Computed values

When Zn₄IrZr₅ (space group P4/mmm) is calculated with r2SCAN meta-GGA, the colour parameter L* is 80, the a* coordinate in CIELAB color space is -2, the CIELAB yellow-blue coordinate b* is 5 and the CIE 1976 a,b chroma is 5.
When Hf6Si2P (space group P-62m) is calculated with r2SCAN meta-GGA, the colour parameter L* is 82, the a* coordinate in CIELAB color space is -4, the CIELAB yellow-blue coordinate b* is 11 and the CIE 1976 a,b chroma is 12.
We ran r2SCAN meta-GGA on In₃Rh₂ (space group Immm) and found that its colour parameter L* is 72, its a* coordinate in CIELAB color space is 5, its CIELAB yellow-blue coordinate b* is 5 and its CIE 1976 a,b chroma is 7.
When Cu5Al (space group Amm2) is calculated with r2SCAN meta-GGA, the colour parameter L* is 87, the a* coordinate in CIELAB color space is 2, the CIELAB yellow-blue coordinate b* is 7 and the CIE 1976 a,b chroma is 7.
We ran r2SCAN meta-GGA on AlEr₂Si₂ (space group Immm) and found that its colour parameter L* is 76, its a* coordinate in CIELAB color space is 0.00, its CIELAB yellow-blue coordinate b* is 1 and its CIE 1976 a,b chroma is 1.
When α-Po is calculated with r2SCAN+rVV10, the colour parameter L* is 99, the a* coordinate in CIELAB color space is 0.00, the CIELAB yellow-blue coordinate b* is 0.00 and the CIE 1976 a,b chroma is 0.00.
We ran r2SCAN meta-GGA on ScTi4Pt5 (space group P4/mmm) and found that its colour parameter L* is 79, its a* coordinate in CIELAB color space is 1, its CIELAB yellow-blue coordinate b* is 8 and its CIE 1976 a,b chroma is 8.
We ran r2SCAN meta-GGA on Mg₅BaSi₂ (space group Immm) and found that its colour parameter L* is 79, its a* coordinate in CIELAB color space is 0.00, its CIELAB yellow-blue coordinate b* is -3 and its CIE 1976 a,b chroma is 3.